Computed values

According to RPBE ΔSCF on r2SCAN+rVV10 geometries, a C atom (in C4H12NSi; bonded to 3 H and N; one of 2 alike) of reacted SiMe3(NMe2) (split into C4H12NSi (on Mo) and CH3 (on Mo)) on bare Mo(110) (coverage 0.89 per nm²) (remark: its lab check passed, but had no case like this; other products may be lower) has an E<sub>B</sub>(C 1s) (E<sub>F</sub> = 0, calibrated to one experimental line) of 285.60 eV.
At the r2SCAN ΔSCF on r2SCAN+rVV10 geometries level, a C atom (bonded to 2 H and 2 C; one of 2 alike) of intact adsorbed BuNH2 on Si(100)-(2×1):Cl with Cl–Si–Si–Cl dimers (adsorbed at an areal density of 0.85/nm²) shows a C 1s binding energy (referenced to the vacuum level of the adsorbate-free surface, calibrated to one measured line) of 290.83 eV.
At the PBEsol ΔSCF on r2SCAN+rVV10 geometries level, a C atom (in a molecule with no bond to the surface; bonded to H, O and 2 C) of intact adsorbed iPrOH on α-cristobalite SiO<sub>2</sub>(101) with OSiMe3 and OH coverages of 2.4 and 2.4 nm⁻² (adsorbed at an areal density of 0.61/nm²) (remark: its lab check passed, but had no case like this; one of several forms of this termination) shows a C 1s binding energy (referenced to the vacuum level of the adsorbate-free surface, calibrated to one measured line) of 291.33 eV.
At the HSE06 ΔSCF on r2SCAN+rVV10 geometries level, a C atom (in C2H5Zn; bonded to 2 H, C and Zn) of the adsorbed product of the step O-H* + ZnEt2 → O-ZnEt* + C2H6 on hydroxylated (0001) slab of wurtzite ZnO (bridging OH: 5.6 nm⁻²) (adsorbed at an areal density of 0.92/nm²) (remark: its lab check passed, but had no case like this; the slab has an unscreened polarization field; the slab's own field lowers the top's lines by roughly 0.2 eV against the substrate's; the product may have lower forms) shows a C 1s binding energy (referenced to the vacuum level of the adsorbate-free surface, calibrated to one measured line) of 287.21 eV.